According to HSE06, near-interface oxygen vacancy in a-Al2O3/a-In3GaZn2O8 (a-Al2O3 side, 3.2 Å from interface 2, site with 3 Al nearest neighbors) (remark: one site in one model; one charge is only metastable; this method missed its lab check) has an ε(+1/0) − E_VBM, a-In3GaZn2O8 of 2.77 eV, a conduction band minimum of amorphous In3GaZn2O8 minus the (+1/0) charge transition level of -0.51 eV, an ε(+1/0) − E_VBM, a-Al2O3 of 3.13 eV and a conduction band minimum of amorphous Al2O3 minus the (+1/0) charge transition level of 2.31 eV.
At the HSE06 level, interstitial O near the interface of amorphous HfO2 on amorphous In3GaZn2O8 (1.0 Å into the amorphous HfO2 from interface 1, bonded to 1 In + 2 O at charge +2, bonded to 1 Hf + 1 In + 1 Zn at charge -2) (remark: one site in one model; one charge is only metastable; the glass itself may hold the carrier; this method missed its lab check) shows an ε(+2/+1) − E_VBM, a-In3GaZn2O8 of -0.47 eV, a conduction band minimum of amorphous In3GaZn2O8 minus the (+2/+1) charge transition level of 2.74 eV, an ε(+2/+1) − E_VBM, a-HfO2 of -0.05 eV and a conduction band minimum of amorphous HfO2 minus the (+2/+1) charge transition level of 5.60 eV.